Calculated properties

| formula | space group | case | experimental value | functional | remark | result |
|---|---|---|---|---|---|---|
| BaSr2Mn2Si4O14 | C2 | neutral Si vacancy (site 1 of 2), 46-atom cell | - | DD-PBE0 | doubtful | calculated widest gap near the Fermi level 3.385 eV; calculated gap between filled and empty levels 3.385 eV; net spin moment of the cell 12 μB; largest spin moment on one atom 3.284 μB |
| CsO₃Cl | R3m | - | formation enthalpy = -395.8 kJ/mol, or -0.8204 eV/atom (single crystal, 298 K) | GGA-PBEsol | - | formation energy -0.9 eV per atom |
| fergusonite lanthanum niobate | - | Y_La, substitution level 1/4 | - | PET-OMat-S+D3(BJ) (machine-learned potential) | - | substitution energy 0.0 eV |
| Ag₂CrGaF₈ | Cmmm | V_F× (next to 1 Cr), supercell size: 24 atoms, reference: pure elements | - | vdW-DF-cx | doubtful: it includes the strain energy of another functional's geometry | formation energy 4.4 eV |
| CsAuZnSe₂ | C2/m | V_Zn×, supercell of 30 atoms | - | GGA-PBEsol | doubtful: the moment doesn't fit the electron count, so bands are partly filled on this k-mesh | net spin moment of the cell 1.333 μB; largest spin moment on one atom 0.158 μB |
| NaCu₃ZrTe₂S₂ | Cmm2 | - | - | GGA-PBEsol | - | formation energy -0.6 eV per atom |
| InAl₅P₆ | C222 | P_Al× (site 2 of 3), supercell of 24 atoms | - | GGA-PBEsol | doubtful | net spin moment of the cell 0.108 μB; largest spin moment on one atom 0.014 μB |
| (101̄0)-oriented LiRhSe₂ surface | P3̄m1 | 9.8 Å slab | - | N12 | - | surface energy 0.7 J/m² |
| ScBi₃S₆ | R3̄ | P_S (site 2 of 2), substitution level 1/24 | - | HSE | - | calculated widest gap near the Fermi level 1.204 eV; calculated gap between filled and empty levels 1.036 eV; net spin moment of the cell 1 μB; largest spin moment on one atom 0.463 μB |
| GaAl3P3Sb | R3m | - | - | GGA-PBEsol | - | bulk modulus 75 GPa |
| (110)-oriented TiRhCuSn surface | F4̄3m | 8.8 Å slab | - | r²SCAN+SOC | - | work function 4.4 eV |
| (110)-oriented ordered PbSe₀.₇₅Te₀.₂₅ surface | P4/mmm | 15.5 Å slab | - | vdW-DF3-opt2 | - | electron affinity 4.2 eV |
| TlCdF2Cl | P4mm | - | - | HSE | - | calculated widest gap near the Fermi level 3.657 eV; calculated gap between filled and empty levels 3.657 eV |
| Nb3MoCo8 | P3m1 | - | - | r²SCAN+rVV10 | - | density of states within about 0.4 eV of the Fermi level 1.105 states/eV per atom; spin polarisation near the Fermi level -26.88 %; largest spin moment on one atom 1.825 μB |
| Tl₂MnSnTe₄ | I4̄2m | Mg_Tl, substitution level 1/8 | - | r²SCAN | not the ground state | lattice constant c 7.193 Å; mean distance from the doped site to its 10 nearest neighbours 3.509 Å; change in volume per atom 0.047 % |
| Sn2GeSi | P21/m | (001) surface, 20.9 Å film, hydrogen-capped | - | r²SCAN | - | electron affinity 4.1 eV |
| (010)-oriented RbCo₃O₆ surface | C2/m | 8.4 Å slab | - | GGA-PBEsol | - | largest spin moment on one atom 1.800 μB |
| (0001)-oriented PtAg surface | P3̄m1 | 9.5 Å slab | - | HSE | doubtful: it includes the strain energy of another functional's geometry | surface energy 0.9 J/m² |
| (101)-oriented Ti₅CuAl₄ surface | P4/mmm | 5.5 Å slab | - | DFT-LDA | - | work function 3.5 eV |
| (112̄0)-oriented Ir₂Cu₃Al₃ surface | P3m1 | 8.3 Å slab | - | GGA-PBEsol | - | surface energy 1.7 J/m² |
| FrAuSe | Cmcm | - | - | r²SCAN | - | lattice constant a 7.407 Å; lattice constant b 8.820 Å; lattice constant c 7.108 Å |
| Co3NiMn4 | Im-3m | - | - | rMS-RPBEl | - | magnetic moment 2.2 μB per atom |
| (001)-oriented NaCdAs surface | Pnma | 8.0 Å slab | - | HSE | - | electron affinity 2.7 eV |
| rhombohedral lanthanum aluminate | - | Ni_Al, 7.14% Ni substitution | undoped LaAlO3 (perovskite, R-3c): band gap = 5.6 eV | r²SCAN | - | calculated widest gap near the Fermi level 1.938 eV; calculated gap between filled and empty levels 0.000 eV |
| (101)-oriented Hf₅SnSb₂ surface | I4/mcm | 12.5 Å slab | - | r²SCAN+SOC | - | density of states within about 0.2 eV of the Fermi level 0.719 states/eV per atom |
| (112̄0)-oriented SrMg₂F₆ surface | P3̄1m | 10.5 Å slab | - | r²SCAN | - | calculated smallest direct gap 7.000 eV |
| (112̄0)-oriented HgZn₂S₂Se surface | R3m | 5.9 Å slab | - | vdW-DF3-opt1 | - | electron affinity 4.4 eV |
| HfTaSe₃Te | P3m1 | Sb_Te, substitution level 1/4 | - | MACE-MPA-0 (machine-learned potential) | doubtful: it includes the strain energy of another functional's geometry | substitution energy 1.0 eV |
| V₃Au₂ | I4/mmm | neutral vanadium on the gold site, supercell of 25 atoms | - | GGA-PBEsol | - | density of states within about 0.4 eV of the Fermi level 0.910 states/eV per atom; spin polarisation near the Fermi level -0.28 %; net spin moment of the cell 1.734 μB; largest spin moment on one atom 1.088 μB |
| Zr₃Ti₃CoSe₂ | P6̄2m | - | - | LAK | doubtful: it includes the strain energy of another functional's geometry | formation energy -0.6 eV per atom |
| (001)-oriented Ti₂NbCN₂ surface | I4/mmm | 12.8 Å slab | - | r²SCAN-L | - | density of states within about 0.2 eV of the Fermi level 0.350 states/eV per atom |
| Ca₂BiAsO₆ | Cmc2₁ | - | - | r²SCAN+D4 | doubtful: it includes the strain energy of another functional's geometry | formation energy -2.4 eV per atom |